Calculated properties

Q: What does PBEsol+D3 give for Na4SiGeO6 (space group Cm) (2 + 2 superlattice)?
A: The electron band mass is 0.46 mₑ.

Task: estimate the SCAN result for SrPbH2O2ClBr (space group P3m1) (1 + 1 superlattice).
Answer: electron band mass 0.51 mₑ

Q: What does r²SCAN give for IrNiSi3V (space group R3m) (remark: doubtful: the gap is so narrow that the bands may be inverted)?
A: The electron band mass is 2.77 mₑ.

Q: What does r²SCAN give for InO3Y (space group P6_3/mmc)?
A: The electron band mass is 0.35 mₑ.

Q: What does PBEsol give for GeLiLuPd (space group F-43m)?
A: The electron band mass is 0.33 mₑ.

As measured, Se2Sn (P-3m1) has an electron mass of 0.4 m_e (single crystal, effective mass, n-type, uncertainty 0.2).
Task: estimate the r2SCAN+D3(BJ) result for 4H-Se2Sn.
Answer: electron band mass 0.30 mₑ

Task: estimate the PBEsol result for AsMg2PSr (space group Cmmm) (m/n superlattice, m = 1, n = 1).
Answer: electron band mass 0.26 mₑ

Q: What does SCAN+rVV10 give for BrClILa (space group Pm) (m/n superlattice, m = 3, n = 3) (remark: doubtful)?
A: The electron band mass is 3.59 mₑ.

Task: estimate the r²SCAN result for LiS2Sc (space group P3m1).
Answer: electron band mass 0.72 mₑ

Q: What does r²SCAN give for Ir4Sb4ScTa2Y (space group Pm) (m/n superlattice, m = 1, n = 1)?
A: The electron band mass is 0.64 mₑ.

Q: What does optB88-vdW give for K6OS2 (space group P-3m1)?
A: The electron band mass is 0.34 mₑ.

Q: What does HSE06 give for AgAl2BrS3 (space group Cm)?
A: The electron band mass is 0.27 mₑ.

Q: What does WC give for MgZnS2 (space group P3m1) (1 + 1 superlattice)?
A: The electron band mass is 0.19 mₑ.

Q: What does r²SCAN give for Al2CuLiS4 (space group I-4)?
A: The electron band mass is 0.42 mₑ.

Q: What does PBEsol give for GeO4Ti (space group I4_1/amd)?
A: The electron band mass is 2.58 mₑ.

Task: estimate the PBEsol result for CsPdSe2Tl (space group Imm2).
Answer: electron band mass 0.55 mₑ

Task: estimate the LDA+SOC result for GaLaTe2 (space group Pmn2_1).
Answer: electron band mass 0.50 mₑ

Q: What does r²SCAN give for BaClHO (space group P6_3mc)?
A: The electron band mass is 0.44 mₑ.

Task: estimate the r2SCAN+D4 result for AuCs2CuSeTe (space group Cm) (m/n superlattice, m = 1, n = 1).
Answer: electron band mass 0.35 mₑ

Task: estimate the r²SCAN result for Ga4SSe4Te (space group Imm2) (m/n superlattice, m = 1, n = 1).
Answer: electron band mass 0.44 mₑ

Q: What does PBEsol give for Pb2H2O2ClBr (space group P3m1)?
A: The electron band mass is 0.51 mₑ.

Q: What does mBJ give for BiHgNaSr (space group F-43m)?
A: The electron band mass is 0.22 mₑ.

Task: estimate the r²SCAN result for CuLiS3Si (space group P1) (m/n superlattice, m = 1, n = 1) (remark: doubtful).
Answer: electron band mass 0.32 mₑ

Task: estimate the HSE06 result for Na2Se2Sr (space group P-3m1).
Answer: electron band mass 0.24 mₑ

Q: What does r2SCAN+D3(BJ) give for H2In2SSe (space group Pm) (m/n superlattice, m = 2, n = 2)?
A: The electron band mass is 0.30 mₑ.

Task: estimate the BLYP result for scheelite-type CaMoO4 (space group I4_1/a).
Answer: electron band mass 2.67 mₑ

Task: estimate the PBEsol result for AgAl2CuO4 (space group R-3m) (m/n superlattice, m = 2, n = 2).
Answer: electron band mass 1.05 mₑ

Task: estimate the PBEsol result for AsB2P (space group P-4m2) (m/n superlattice, m = 1, n = 1).
Answer: electron band mass 0.34 mₑ

Experiment gives CaO (phase not stated) an electron mass of 0.5 m_e (700 K, Hall mobility).
Task: estimate the r²SCAN result for CaO.
Answer: electron band mass 0.57 mₑ

Task: estimate the PBEsol result for K2NbO6Ta (space group R3m) (m/n superlattice, m = 1, n = 1).
Answer: electron band mass 0.50 mₑ

Q: What does r²SCAN give for Au2Li2SSe (space group C2/m) (m/n superlattice, m = 2, n = 2)?
A: The electron band mass is 0.47 mₑ.

Q: What does r²SCAN give for Ag2ScAlO4 (space group P2/m) (3 + 3 superlattice)?
A: The electron band mass is 0.54 mₑ.